First-principles data

trigonal CdCl<sub>2</sub>(0001) (P-3m1) by r2SCAN+rVV10 → surface energy 0.10 J/m²
trigonal Li<sub>7</sub>BaBi(10-13) (P3m1) by PBEsol → surface energy 0.44 J/m²
orthorhombic HoSnGe(111) (Cmcm) by r²SCAN → surface energy 0.87 J/m²
orthorhombic Ho<sub>3</sub>Cu<sub>3</sub>AlSi<sub>2</sub>(010) (Amm2) by r²SCAN → surface energy 1.57 J/m²
Zr3Pt2CuInSn2 (Imm2), (051) surface by r²SCAN (remark: may be polar) → surface energy 1.82 J/m²
Ag3Au6Zn (P21/m), (20-1) surface by r²SCAN → surface energy 1.01 J/m²
HfZr2 (Cmcm), (001) surface by r²SCAN → surface energy 1.83 J/m²
orthorhombic SrCoAl<sub>4</sub>(102) (Pmma), no spin by PBEsol → surface energy 1.22 J/m²
monoclinic Ga<sub>2</sub>GeO<sub>5</sub>(001) (C2/c) by r²SCAN → surface energy 1.25 J/m²
monoclinic Mg<sub>2</sub>SnSiN<sub>4</sub>(210) (Pc) by r2SCAN+rVV10 (remark: may be polar) → surface energy 2.15 J/m²
rhombohedral TlBa<sub>2</sub>TaO<sub>6</sub>(11-20) (R-3) by r²SCAN → surface energy 1.04 J/m²
FeW4(N2)2(N3)22Br (P1), (010) surface by r2SCAN+rVV10 (remark: perhaps lowered by a distortion) → surface energy 0.18 J/m²